Ca2NI in R-3m, No. 166
functional: r2SCAN
calculated direct band gap: 2.783 eV

AlYO3 in P3m1, N substituting for O (next to 1 Al), 16.7% N
functional: r2SCAN
net μ_spin per cell: 1 μB
maximum atom-resolved spin moment: 0.706 μB

K2Sb2Al2O7 in P-3m1, No. 164, antimony-site silicon, 1/4 substitution
functional: r2SCANh
calculated widest DOS gap near the Fermi level E_F: 2.787 eV
calculated HOMO-LUMO gap: 2.787 eV
net μ_spin per cell: 1 μB
maximum atom-resolved spin moment: 0.238 μB

TaMoCN(11-20) surface in P-6m2, No. 187, thickness t = 5.4 Å
functional: PBE
E_vac − E_F: 3.7 eV